First-principles data

m-HfO2, hydrogen in an interstitial position complexed with an aluminum substitutional on hafnium, total magnetic moment 1 μB for q = -1 and 0 μB for q = -2, metastable configuration at q = -1 by HISS (remark: one charge is never the lowest (negative U); it has rearranged away from the named sites; one vibration describes it poorly; such values missed their lab check) -> Huang–Rhys factor S for relaxation in charge state -1 from the geometry of charge state -2 54, effective phonon energy ħΩ in charge state -1, along the -1/-2 configuration coordinate 31 meV, Huang–Rhys factor S for relaxation in charge state -2 from the geometry of charge state -1 47, effective phonon energy ħΩ in charge state -2, along the -1/-2 configuration coordinate 42 meV, PL FWHM (0 K, electron capture, initial charge -1) 0.60 eV
beta-Si3N4 [P63/m], P on Si's site, net spin 1 μB at charge 0 and 0 μB at charge -1, in a metastable form at charge 0 by HISS (remark: one charge is never the lowest (negative U); it has rearranged away from the named sites; one vibration describes it poorly; such values missed their lab check) -> Huang–Rhys factor S for relaxation in charge state 0 from the geometry of charge state -1 34, effective phonon energy ħΩ in charge state 0, along the 0/-1 configuration coordinate 69 meV, Huang–Rhys factor S for relaxation in charge state -1 from the geometry of charge state 0 58, effective phonon energy ħΩ in charge state -1, along the 0/-1 configuration coordinate 46 meV, emission FWHM at 0 K for hole capture in charge state -1 0.55 eV